First-principles data

C49 TiSi2 in Cmcm, orthorhombic, Si(Ti) (q = 0), 30-atom host supercell
functional: r2SCAN meta-GGA
DOS within ~0.4 eV of EF: 0.283 states/eV per atom

ZrPtS2Se2 in Pm, sheet, 2 layers
functional: PBE+D3(BJ)
remark: doubtful
conduction band minimum below the vacuum level: 4.85 eV

Cd3ZnS3Se in P3m1, neutral Se-on-S antisite (site 2 of 3), 32-atom cell, from the pure elements
functional: DFT (PBEsol)
energy of formation: 0.31 eV

ordered BeCd0.5Zn0.5Se2 in Cm, monoclinic
functional: PET-OMat-S (machine-learned potential)
cell volume per atom: 21.6 Å^3/atom

Hf4CN3 in Cmmm, orthorhombic, Va(Hf) (q = 0) (next to 2 C and 4 N), relative to the pure elements, supercell of 32 atoms
functional: PET-MAD-S 1.6 (machine-learned potential)
energy of formation: 3.49 eV

In2PSb in R3m
functional: r2SCAN+rVV10
computed gap between the highest occupied and lowest unoccupied levels: 0.000 eV

Sr2Pd2In in C2/c
functional: PBE+SOC
DOS within ~0.4 eV of EF: 0.489 states/eV per atom

Mg5Au in R32, (10-10) surface, 4.6 Å film
functional: EAM (force field)
specific surface energy: 0.56 J/m²